DFT results

crystal & symmetry & system & functional & remark & result \\
\hline
In-Ga-Zn oxide (amorphous, 5:1:6 metal atomic ratio) & - & Zn atom (bonded to 4 O; 2.27 Å from the defect) at interstitial H (charge -1; as a hydroxyl; nearest metals Zn at 2.3 Å, Zn at 2.4 Å, Zn at 2.5 Å, In at 2.9 Å and Zn at 2.9 Å) & LAK on r2SCAN geometries & such values missed their lab check; a learned potential made the glass; it may ionize in a larger cell; metals trap two of the electrons, and in HSE06 such forms are almost never as stable as charge +1; includes a lasting rearrangement of the glass & ⁶⁷Zn quadrupole coupling constant (C_Q) 8.4 MHz \\
cubic Y2O3 & Ia-3 & Si on Y's site, on the Y site with 6 O neighbours at a mean 2.28 Å, net spin 0 μB at charge +1 and 1 μB at charge 0 & DD-r2SCAN & one charge is never the lowest (negative U); the host also self-traps holes; such values missed their lab check & emission bandwidth at 0 K for hole capture by a center of charge 0 0.54 eV \\
the gas-phase ligand exchange RhCl(CO)2 + SiF4 → RhF(CO)2 + SiClF3 & - & - & ωB97M-V//ωB97X-D3(BJ) & - & Eckart κ(T) for the highest transition state at T = 100 °C 1; Eckart κ(T) for the highest transition state at T = 200 °C 1; Eckart κ(T) for the highest transition state at T = 300 °C 1; Eckart κ(T) for the highest transition state at T = 400 °C 1 \\
α-cristobalite SiO2(101) with 4.9 single silanols per nm² & - & band of the O-H stretch of weakly hydrogen-bonded OH bonded to Si (one mode per cell) at the reacting site before the step O-SiMe3* + ZnEt2 → O-ZnEt* + SiMe3Et (earlier: SiMe3(NMe2) binds at O-H and loses NMe2 as HNMe2), 1.6 nm² cell & GGA-PBEsol & not checked against measurements & out-of-plane IR intensity per cell 0.6 km/mol \\
Ca-substituted polar orthorhombic Hf$_{0.75}$Zr$_{0.25}$O$_2$ with Ca on 3.12% of cation sites and 1.56% of the O sites vacant to compensate it & - & zero stress, single Hf$_{23}$Zr$_8$CaO$_{63}$ SQS, homogeneous polarization switching via the tetragonal phase & r2SCAN+rVV10 & - & average displacement of the anions with respect to the cations 0.535 Å; path-averaged dynamical charge of the anion -1.96 e \\
monoclinic arsenic telluride & - & Li$_\text{As}$, at the 4i position with 3 Te nearest neighbours at 2.67 Å on average & HSE & spin-orbit coupling matters here, and is left out; this method missed its lab check & transition level ε(0/2-) measured from the VBM 0.14 eV; transition level ε(0/2-) measured down from the CBM 0.59 eV \\
zinc-blende gallium arsenide & F$\bar{4}$3m & Ir$_\text{i}$, charge +2, spin 1/2, about Cs symmetry, nucleus: As with 4 Ga at 2.45 to 2.46 Å, 6.19 Å from the atom with the most spin, mean of 2 alike & DD-PBE0 on HSE06 geometries & the isotropic part lacks core polarization & isotropic hyperfine coupling to arsenic-75 37.5 MHz; axial hyperfine interaction parameter b for ⁷⁵As (where A∥ = a + 2b) 6.76 MHz \\
ferroelectric orthorhombic hafnium oxide & - & W$_\text{Hf}$, spin-polarized, total moment 2 μB at charge state 0 and 3 μB at charge state -1 & HSE & - & mass-weighted structural difference ΔQ = (Σ m$_i$ ΔR_i²)^½ between charge states 0 and -1 4.41 amu^½ Å; largest atom displacement on changing charge state, 0/-1 0.31 Å \\